Compound  Space group  Functional  Remark  Highest-frequency Γ mode without LO–TO splitting [cm⁻¹]
tetragonal Cu1 F1 Sr1 Te1  P4/nmm, #129  DFT (r2SCAN)  has imaginary modes; without LO-TO splitting  271
tetragonal Cu1 In3 Sb2 Te2  P-4m2, #115  r2SCAN+rVV10  without LO-TO splitting  187
LaCrSe3  Pnma  DFT (r2SCAN)  without LO-TO splitting  281
monoclinic Ba1 Bi2 Mo4 O16  C2/c, #15  DFT (r2SCAN)  without LO-TO splitting  975
trigonal Bi1 Ir1 O6 Y1  P-31c, #163  DFT (r2SCAN)  has imaginary modes; without LO-TO splitting  659
orthorhombic Ca2 Ge1 S3  Immm, #71  DFT (r2SCAN)  has imaginary modes; without LO-TO splitting  271
CaMg14ZnO16  P4/mmm  DFT (r2SCAN)  without LO-TO splitting  659
Ba2SrBiO6  P21/c  DFT (r2SCAN)  without LO-TO splitting  602
monoclinic Ag1 F5 Rh1  C2/c, #15  DFT (r2SCAN)  has imaginary modes; without LO-TO splitting  598
tetragonal Ag3 As1 Se4  I-42m, #121  r2SCAN+rVV10  has imaginary modes; without LO-TO splitting  257
defect chalcopyrite HgIn<sub>2</sub>Te<sub>4</sub>  I-4, #82  r2SCAN+rVV10  without LO-TO splitting  178
KLiTiSe3  C2/c  r2SCAN+rVV10  without LO-TO splitting  363